Crystal & Symmetry & System & Method & Result \\
\hline
CdSbP & I212121 & - & DFT (r2SCAN) & bulk modulus B0 40 GPa \\
Sc2HfPt3 & Immm & - & DFT (PBEsol) & Debye temperature from elastic wave velocities 250.0 K \\
RbKCa2Sb2 & P4mm, no. 99 & - & DFT (PBEsol) & volume 38.9 Å³/atom \\
In5N2P2As & R3m, no. 160 & ε_biax = +2.4% in the (0001) plane, all other strains zero & DFT (PBEsol) & lowest optical-branch frequency at the BZ center (negative for an imaginary mode) 34.40 1/cm \\